DFT results

[DFT-r2SCAN] monoclinic Ga₂O₃, point defect Be_Ga, charge 0, at a 4-fold site of Ga, Cs symmetry, atom: the defect's Be, with 4 O as neighbours: on-site force constant (stiffest axis, with all other atoms held) = 15.7 eV/Å², on-site force constant (middle axis, with all other atoms held) = 13.1 eV/Å², on-site force constant (softest axis, with all other atoms held) = 4.47 eV/Å²
[r²SCAN+rVV10 with HSE06 band edges] Al₂SbAs (space group P4̄m2), point defect Nᵢ, an ordered alloy, in the growth that favours it most, with chemical potentials relative to the elements of -2.87 eV for N (remark: a lower state may be missing; the defect may not keep this charge in a larger cell; not checked against measurements): formation energy with Fermi level at valence band top (charge +2) = 4.07 eV
[DFT-r2SCAN] ZnO, Si_Zn–Mg_Zn pair, charge +2, Cs symmetry, local vibrational mode: the highest of 9 found about its light atoms (remark: its lab check passed, but had no case like this; further local modes may be missing): isotope shift of the harmonic wavenumber (³⁰Si in place of ²⁸Si at the defect's Si) = -12.7 cm-1
[DFT-PBEsol] Ni₂Si (space group Pnma), random distribution of F on the Ni sublattice, 6.2 per 100 lattice sites, or 9% of the Ni sites (remark: many defects may have changed form on relaxing): root-mean-square displacement of the atoms from their lattice sites = 0.33 Å, largest principal strain against the perfect crystal at equal volume (in any cell, uncertain by up to 2 points) = 1.7 %
[r²SCAN+rVV10 on rev-vdW-DF2 geometries] unmodified ZrO₂(1̄11) in the monoclinic phase, ordered monolayer of the thiol C12H23F3S (R-SH → RS* + H*, R = 12,12,12-trifluorododecyl, H* on a surface anion), 4.51 molecules per nm², 2 per cell (remark: not checked against measurements; protons moved, so the layer isn't quite the equation's product): reaction energy per molecule (from the uncoated surface and the gas, negative if favourable) = -2.02 eV
[HSE06-D3(BJ)//r²SCAN+rVV10] (110) CuBr surface, reaction Cu(CO)2* + Br* → Cu vacancy + CuBr(CO)2(g) at a top Cu atom (originally bonded to 3 Br), 1.78 nm² cell (remark: not checked against measurements; a state may be metastable; the whole slab distorted, so it may not be the real surface): desorption energy of the etch product = 1.73 eV
[transition-state theory with Eckart tunneling on r²SCAN-D4//ωB97X-D3(BJ)] gas-phase ligand exchange between TiI₄ and In(CH₃)₃ to form Ti(CH₃)I₃ and In(CH₃)₂I (remark: not checked against measurements; part of the path wasn't followed, so the barrier may be higher): log10 of the rate constant in cm³ molecule⁻¹ s⁻¹ (100 °C, high-pressure limit) = -17.8, log10 of the rate constant in cm³ molecule⁻¹ s⁻¹ (200 °C, high-pressure limit) = -17.2, log10 of the rate constant in cm³ molecule⁻¹ s⁻¹ (300 °C, high-pressure limit) = -16.9, log10 of the rate constant in cm³ molecule⁻¹ s⁻¹ (400 °C, high-pressure limit) = -16.6
[r²SCAN+rVV10] Si(100)(2×1) with two H atoms per dimer (one on each Si), etch step (*Si)2(*SiH)SiF + HF(g) + H2O(g) → (*Si)(*SiH)SiF2 + *SiH + H2O(g) (HF breaking the Si-Si back bond, with H2O as the proton's relay; doped with As; As in place of a subsurface Si, two bonds from the site), 1.18 nm² cell (remark: a state is metallic, and so sensitive to the k-mesh; for very heavy doping, and the dopant's effect is uncertain by about 0.1 eV): zero-point correction to the reaction energy (from the separated reactants to the separated products) = 0.02 eV
[DFT-HSE06] O vacancy in the vicinity of the a-Al₂O₃/a-HfO₂ interface, 1.9 Å into the amorphous Al2O3 from interface 1, at a site bonded to 3 Al (remark: one site in one model; not converged with the cell's size; a lower structure may be missing; this method missed its lab check; includes rebonding): mass-weighted displacement ΔQ between the charge states (+2/0) = 13.7 amu^½ Å
[DFT-r2SCAN] N in an interstitial site at the commensurate RuAl(110)/low-quartz SiO₂(0001) interface with O termination on the SiO₂ side, most stable interstitial site, one solute atom per 1.26 nm², matched at 10:6 surface cells, rotated by 0°, SiO2 strained by 1.1% and -1% (remark: not checked against measurements; an idealized interface, with no sites tried inside the SiO2; the partner has distorted; may not be fully relaxed; the host has moments that may be an artifact; the interface was relaxed in a higher electronic state): segregation energy from an interstitial site in bulk RuAl (negative if bound) = -1.53 eV
[HSE06 on r²SCAN geometries] amorphous mixed oxide of indium, gallium and zinc in the atomic proportions 2:1:2, O atom (bonded to 3 In and 1 Zn; 2.99 Å from the defect) at interstitial H (charge -1; as H on metal; nearest metals In at 1.8 Å, Zn at 1.9 Å, Ga at 2.7 Å, Zn at 2.8 Å and In at 3.6 Å) (remark: such values missed their lab check; a learned potential made the glass; usually not the lowest form at this charge; includes a lasting rearrangement of the glass): quadrupole coupling C_Q of ¹⁷O = 4.65 MHz
[DFT-r2SCAN] Y at the Cu(111)/α-Al₂O₃(0001) coincidence interface with Al-terminated α-Al₂O₃, substituting on the most open Cu site, one solute atom per 0.72 nm², matched at 13:4 surface cells, rotated by 13.9°, Al2O3 strained by -4.2% and -4.2% (remark: not checked against measurements; an idealized interface, with no sites tried inside the Al2O3; the cell's two interfaces act on each other across the thin layer; a lower, rearranged form isn't counted; the solute relaxes over 1 Å off that site): segregation energy from a substitutional site in bulk Cu (negative if bound) = -3.45 eV
[r²SCAN+rVV10] SiO₂(101) (α-cristobalite, single SiOH: 4.9 nm⁻²), C atom (in C4H10AlO3; bonded to 3 H and C; one of 2 alike) of the adsorbed product of the step O-AlEt2* + O3 → O-AlEt(OOOEt)* (earlier: AlEt3 monomer binds at O-H and loses Et as C2H6), coverage 0.61 per nm² (remark: the product may have lower forms): shortest bond length C-H = 1.09 Å, longest bond length C-H = 1.10 Å, bond length C-C = 1.54 Å, height above the adsorbate-free surface's top heavy atom = 2.9 Å
[ωB97X-D3(BJ)] gas-phase reaction CoCp2 + Si(OH)3(Si(OH)3) → Co(Si(OH)3)Cp + Si(OH)3(cyclo[CHCHCHCHCH]), second reactant: a molecular model of an oxygen vacancy, which is an Si-Si bond; surface modeled: silica (remark: a ground state's spin is unsure): reaction entropy at 298 K and 1 bar = 48.4 J/(mol K), zero-point contribution to the reaction enthalpy = -1.3 kJ/mol
[LAK on r²SCAN geometries] amorphous mixed oxide of indium, gallium and zinc in the atomic proportions 2:1:3, Zn atom (bonded to 4 O; 2.87 Å from the defect) at interstitial H (charge -1; as H on metal; nearest metals Zn at 1.5 Å, Zn at 1.8 Å, Zn at 1.9 Å, Zn at 2.9 Å and Zn at 3.4 Å) (remark: such values missed their lab check; a learned potential made the glass; usually not the lowest form at this charge; includes a lasting rearrangement of the glass; the sign means little, as η is near 1): quadrupole coupling C_Q of ⁶⁷Zn = -14.8 MHz
[ωB97X-D3(BJ)] the reactant complex of the gas-phase ligand exchange RhF6 + In(CH3)3 → Rh(CH3)F5 + In(CH3)2F, quartet: entropy at 298 K and 1 bar relative to the separated reactants = -130.5 J/(mol K), F-In distance (shorter additional bond between the two reactants) = 2.12 Å, F-In Mayer bond order (shorter additional bond between the two reactants) = 0.38, F-In distance (longer additional bond between the two reactants) = 2.14 Å, F-In Mayer bond order (longer additional bond between the two reactants) = 0.36, total Hirshfeld charge on the first reactant's atoms = -0.86 e
[rev-vdW-DF2] pristine Rh(111), band of the antisymmetric Ti-Cl stretch of Cl bonded to Rh and Ti (one mode per cell) at the reacting site after the step TiCl3* → TiCl2* + Cl* (earlier: TiCl4 dissociates at its bond to Cl), 1.0 nm² cell (remark: such values missed their lab check in r2SCAN+rVV10; the product may have lower forms): harmonic wavenumber = 381 cm-1
[ωB97M-V//r²SCAN+rVV10] SiHMe3 adsorbed on hydroxylated rutile SnO2(110), with 4.7 terminal OH and 4.7 bridging OH per nm², coverage 0.78 per nm², intact (remark: not checked against measurements; depends on the slab's thickness; at best metastable, as a reacted form is lower in r2SCAN+rVV10): adsorption energy (negative if bound) = -0.45 eV
[ωB97M-V/SMD//B3LYP-D4 with no outer waters] [Hg(C₂H₄NO₂)₂(H₂O)₂] in aqueous solution, distorted octahedral, singlet, ligand bound by 2 amine N and 2 carboxyl O; ligand, in any protonation state: glycinate: HOMO energy = -9.654 eV, LUMO energy (may be a diffuse state) = 0.469 eV, continuum solvation energy = -295.6 kJ/mol, dipole moment = 20.37 D
[DFT-r2SCAN] ScSi (space group Cmcm), V_Sc–Cᵢ pair, in a hole beside the vacant site (remark: probably only metastable against splitting into two defects): relaxation volume (192-site supercell) = 2.0 Å³, distance from the defect atom to the nearest Si atom = 1.95 Å, distance from the C defect atom to the center of the vacant site = 3.01 Å, Bader charge of the C defect atom = -2.35 e
[DFT-r2SCAN] Al₂O₃/Al₀.₂₅Ga₀.₇₅N(0001) with N_O near the interface, 1.1 Å into the amorphous Al2O3 from interface 2, the N face, (000-1), of Al0.25Ga0.75N against Al2O3, at a site bonded to 3 Al (remark: one site in one model; shallow levels aren't counted): stable charge with the Fermi level at the VBM of Al0.25Ga0.75N = 1 e, stable charge with the Fermi level at the CBM of Al0.25Ga0.75N = -1 e
[rev-vdW-DF2//r²SCAN+rVV10] β-Si₃N₄(101̄0) carrying NH₂ at 4.5 per nm² and NH at 4.5 per nm², with 3.0 NH₂ per nm² converted to F, 1.32 nm² cell: shift of the vacuum level from the unmodified surface (against the potential deep in the slab) = 0.93 eV
[DFT-HSE06] wurtzite GaN (space group P63mc), interstitial Rh, charge +2, spin 1/2, about Cs symmetry, nucleus: Ga with 4 N at 1.94 Å, 4.19 Å from the atom with the most spin (remark: the isotropic part lacks core polarization): isotropic ⁶⁹Ga hyperfine coupling a = 149 MHz, axial ⁶⁹Ga hyperfine coupling b (A∥ = a + 2b) = 12.7 MHz
[DFT-HSE06] rutile GeO₂, point defect Hᵢ, charge +1: distance from H to Ge (the nearest Ge) = 2.26 Å, stretching force constant between H and Ge (the nearest Ge) = 3.2 eV/Å², distance from H to O (the 5th to 6th nearest O) = 2.28 Å, stretching force constant between H and O (the 5th to 6th nearest O) = -0.4 eV/Å², distance from H to Ge (the 2nd to 3rd nearest Ge) = 2.38 Å, stretching force constant between H and Ge (the 2nd to 3rd nearest Ge) = 2.5 eV/Å²
[RPBE on r²SCAN geometries] Os (space group P6₃/mmc), vacancy-mediated migration of Sc, on Os's site, paired with a vacancy of Os (remark: the same calculation in r2SCAN missed its lab check on differences between solutes): activation energy of diffusion with equilibrium vacancies = 5.61 eV, activation energy of diffusion at a fixed vacancy concentration = 2.54 eV
[DFT-r2SCAN] amorphous In-Zn-O with In:Zn = 1:5, Zn atom (with a share of the trapped electrons; neighbours O at 1.97, 1.98 and 2.09 Å; nearest metal Zn at 2.59 Å; 1.48 Å from the defect) at an O vacancy with one H 2.3 Å away (charge -1; as H on metal; the missing O was bonded to 1 In and 4 Zn; the metals nearest to the vacant site are Zn at 1.5 Å, Zn at 1.7 Å, Zn at 2.0 Å, Zn at 2.4 Å and In at 2.4 Å) (remark: a learned potential made the glass; it may ionize in a larger cell; metals trap two of the electrons, and in HSE06 such forms are almost never as stable as charge +1): gain of s electrons in the atom's sphere (relative to the same atom without the defect) = 0.05
[optB88-vdW//rev-vdW-DF2] the reaction SiCl4* → SiCl3* + Cl* on Co/Si-terminated CoSi(100) precovered with 20.5 Co per nm², 1.17 nm² cell (remark: the same calculation in rev-vdW-DF2 missed its lab check on clean surfaces' barriers; further bonds break past the saddle): activation barrier from the adsorbed reactant = 0.32 eV, energy of the transition state relative to the gas-phase reactant = -0.37 eV, energy of the transition state less that on the clean surface, both relative to the gas = -0.23 eV
[HSE06 on r²SCAN geometries] amorphous mixed oxide of indium, gallium and zinc in the atomic proportions 1:1:2, Zn atom (bonded to 4 O; 2.96 Å from the defect) at interstitial H (charge +1; as a hydroxyl; nearest metals Zn at 2.4 Å, In at 2.6 Å, In at 2.7 Å, Zn at 2.9 Å and Zn at 3.0 Å) (remark: such values missed their lab check; a learned potential made the glass): quadrupole coupling C_Q of ⁶⁷Zn = 41.1 MHz
[RPBE on r²SCAN geometries] NbB₂ (space group P6/mmm), point defect Al_Nb (remark: not checked against measurements): solution energy (against bulk Al and bulk Nb) = 2.26 eV
[DFT-HSE06] near-interface oxygen interstitial in Al₂O₃/4H-SiC(0001), 0.4 Å into the amorphous Al2O3 from interface 2, the C face, (000-1), of 4H-SiC against Al2O3, bonded to 1 C + 2 Si at charge +2, bonded to 1 Al + 1 C at charge -2 (remark: one site in one model; a metastable level; includes a wider rearrangement of the stack; involves a charge that breaks a bond of the interface's own; not converged with the cell's size; this method missed its lab check; includes rebonding): mass-weighted displacement ΔQ between the charge states (0/-1) = 11.6 amu^½ Å
[DFT-r2SCAN] RuSi (space group Pm3̄m), in shear on (123) along [-1-11], other stresses relaxed: lowest phonon frequency (over a small supercell's wavevectors without the translations, negative if imaginary, at 10.5% shear strain) = 2.67 THz, lowest phonon frequency (over a small supercell's wavevectors without the translations, negative if imaginary, at 14% shear strain) = 1.31 THz
[DFT (LDA)] centrosymmetric tetragonal P42/nmc Hf₀.₅Zr₀.₅O₂ with S on 1.56% of the anion positions, stress-free, one quasi-random Hf16Zr16O63S cell (remark: the same calculation in r2SCAN+rVV10 missed its lab check; linear only in small fields; functionals disagree widely): mean static permittivity (at fixed strain) = 72.1, lowest principal static permittivity (at fixed strain) = 19.6, middle principal static permittivity (at fixed strain) = 62.7, highest principal static permittivity (at fixed strain) = 134.0